First-principles data

- bare (0001) facet of β-phase Si3N4, band of the antisymmetric C-H stretch of CH3 bonded to C (6 modes per cell) at the reacting site after the step Hf(NEtMe)4 → Hf(NEtMe)3* + NEtMe*, 1.5 nm² cell: rev-vdW-DF2 (remark: not checked against measurements; the product may have lower forms) infrared intensity (per cell, field normal to the surface) 15 km/mol
- Au (space group Fm-3m, no. 225), diffusion of the Ru_Au-Va_Au complex, path: the lowest for long-range travel: r2SCAN meta-GGA (remark: a rival form or path lies close; the same calculation in PBEsol missed its lab check) migration volume (positive if pressure raises the barrier) 4.1 Å³, slope of the migration barrier with tensile biaxial strain in the (111) plane (minimum over orientations) -23 meV/%, slope of the migration barrier with tensile biaxial strain in the (111) plane (maximum over orientations) -19 meV/%, slope of the migration barrier with tensile strain under uniaxial stress along [100] (minimum over orientations) -62 meV/%, slope of the migration barrier with tensile strain under uniaxial stress along [100] (maximum over orientations) 27 meV/%
- amorphous phase of In-Ga-Zn-O with 1:2:1 cation stoichiometry, interstitial H (charge 0; as H on metal; nearest metals Zn at 1.7 Å, Ga at 2.3 Å, Ga at 2.6 Å, Ga at 2.9 Å and Ga at 3.0 Å): HSE06 on r2SCAN geometries (remark: not checked against measurements; a learned potential made the glass; this form is never the stable one in HSE06) standard deviation of the whole ESR pattern from In, Ga and H hyperfine splittings 19.7 mT, standard deviation of the whole ESR pattern from In, Ga and H hyperfine splittings (without the nucleus that adds most) 3.7 mT, participation ratio of the spin (as a share of a cell of about 170 atoms) 0.029
- gaseous AlH2Cl, name: chlorodihydridoaluminium: ωB97M-V//ωB97X-D3(BJ) Al 3p share of the extra electron's orbital in the relaxed anion 63 %, Al 3s share of the extra electron's orbital in the relaxed anion 17 %, H 1s share of the extra electron's orbital in the relaxed anion 8 %, Cl 3p share of the extra electron's orbital in the relaxed anion 6 %, share of the extra electron's orbital in the relaxed anion that lies outside the free atoms' occupied shells 6 %, root-mean-square radius of the extra electron's orbital in the relaxed anion 2.1 Å
- amorphous InGaZnO4 of low density (4.75 g/cm³), In atom (bonded to 4 O; 3.74 Å from the defect) at an O vacancy holding one H (charge -1; as H on metal; the missing O was bonded to 1 Ga and 3 Zn; nearest metals Ga at 1.7 Å, Zn at 1.8 Å, Zn at 2.1 Å, Ga at 3.7 Å and In at 3.7 Å): HSE06 on r2SCAN geometries (remark: such values missed their lab check, which had only other elements; a learned potential made the glass; it may ionize in a larger cell; metals trap two of the electrons, and in HSE06 such forms are almost never as stable as charge +1) quadrupole coupling C_Q of ¹¹⁵In -193 MHz
- SO2 adsorbed on bare monoclinic HfO2(-111), coverage 0.76 per nm², intact: r2SCAN+rVV10 shortest bond from adsorbate O to surface Hf 2.18 Å, shortest bond from adsorbate S to surface O 1.60 Å, largest change in S-O bond length on adsorption 0.090 Å
- Cu(111)/bcc Ta(110) CSL heterointerface containing Sn, one solute atom per 0.78 nm², matched at 14:10 surface cells, rotated by 10.2°, Ta strained by 3.1% and -2.7%: DFT (PBEsol) (remark: not checked against measurements; an idealized interface, with no sites tried inside the Ta) segregation energy from a substitutional site in bulk Cu (negative if bound) (most stable site) -0.43 eV
- amorphous phase of In-Ga-Zn-O with 1:1:4 cation stoichiometry, O atom (bonded to 2 In, 1 Ga and 1 Zn; 2.78 Å from the defect) at interstitial H (charge -1; as H on metal; nearest metals Zn at 1.7 Å, In at 2.0 Å, Zn at 2.4 Å, Zn at 3.1 Å and Ga at 3.3 Å): r2SCAN meta-GGA (remark: such values missed their lab check; a learned potential made the glass; usually not the lowest form at this charge) quadrupole coupling C_Q of ¹⁷O -1.78 MHz, field-gradient asymmetry η 0.87
- the gas-phase dissociative ionization e⁻ + InH(NMe2) → In(NMe2)⁺ + H + 2 e⁻: CCSD(T)//ωB97X-D3(BJ) (remark: not checked against measurements) thermochemical threshold energy at 0 K 7.98 eV
- the reaction AlH2(N(CH3)2)* → AlH2* + N(CH3)2* on Al/Sc-terminated Al3Sc(111): harmonic transition-state theory on rev-vdW-DF2 (remark: this method missed its lab check on barriers) log10 of the forward rate constant in s⁻¹ (200 °C) 6.0, log10 of the forward rate constant in s⁻¹ (300 °C) 7.3, log10 of the forward rate constant in s⁻¹ (400 °C) 8.2, log10 of the backward rate constant in s⁻¹ (300 °C, per site at unit coverages) 8.9, log10 of the reaction probability per collision from the gas (300 °C) 0.0
- amorphous HfO2 on monolayer WSe2, Se vacancy (charge -2; 1.6 Å into the monolayer WSe2 from the interface; nearest its centre are W at 2.4 Å, W at 2.6 Å and W at 2.6 Å) in a stack: PBEsol on HSE06+D3(BJ) geometries (remark: atoms' shifts narrowly missed their lab check; one small model of the interface) initial-state Se 3d binding-energy shift caused by the defect (mean over 2 atoms 3.3 Å from the defect's centre) -0.58 eV, initial-state Hf 4f binding-energy shift caused by the defect (one atom 3.5 Å from the defect's centre) -0.02 eV, initial-state Se 3d binding-energy shift caused by the defect (one atom 3.5 Å from the defect's centre) -0.79 eV, initial-state O 1s binding-energy shift caused by the defect (one atom 3.6 Å from the defect's centre) -0.07 eV, initial-state O 1s binding-energy shift caused by the defect (one atom 3.7 Å from the defect's centre) -0.02 eV, initial-state W 4f binding-energy shift caused by the defect (one atom 4.1 Å from the defect's centre) -0.65 eV
- monoclinic (P21/c) ZrO2 with Y on 12.5% of the cation sites and Nb on 12.5% of the cation sites, stress-free, one quasi-random Zr24Y4Nb4O64 cell: HSE06 on r2SCAN+rVV10 geometries (remark: not checked against measurements) energy relative to the polar Pca21 phase -40.7 meV per formula unit
- gaseous ReMe3, name: trimethylrhenium: B2GP-PLYP-D3(BJ)//ωB97X-D3(BJ) (remark: not checked against measurements) adiabatic ionization energy 6.50 eV, adiabatic electron affinity 0.51 eV, anion vertical detachment energy 1.16 eV
- GaN(10-10) surface without adsorbates, reaction Ga(CH3)3(g) → Ga(CH3)2* + CH3* (dissociative adsorption; Ga(CH3)2 goes to the N atom and CH3 to the Ga atom) at two top atoms that surface each other across a trough (bare Ga and bare N), 1.32 nm² cell: HSE06-D3(BJ)//r2SCAN+rVV10 (remark: r2SCAN+rVV10 missed its lab check on barriers) activation barrier (from the adsorbed state) 0.02 eV, transition-state energy (relative to the separated reactants) -1.77 eV, reverse barrier 0.35 eV
- cleavage of the Si-N bond in Si(NH2)3-NH2 (a Si3N4 model cluster) by aqueous F⁻, 3 further explicit waters, etchant at 1 mol/L, associative path: ωB97M-V/SMD//B3LYP-D4 (remark: this method missed its lab check) electronic energy of the reactant complex relative to the separated reactants -39.2 kJ/mol, electronic energy of the first transition state relative to the separated reactants (Si-F forms) -4.1 kJ/mol, electronic energy of the first intermediate relative to the separated reactants (adduct) -27.1 kJ/mol, electronic energy of the second transition state relative to the separated reactants (H transfer) -16.9 kJ/mol, electronic energy of the second intermediate relative to the separated reactants (adduct) -35.5 kJ/mol, electronic energy of the third transition state relative to the separated reactants (Si-N breaks) -4.2 kJ/mol
- gas-phase dissociative electron attachment e⁻ + Te(OH)(OMe) → Te(OH) + OCH3⁻: CCSD(T)//ωB97X-D3(BJ) (remark: not checked against measurements) thermochemical threshold energy at 0 K 0.91 eV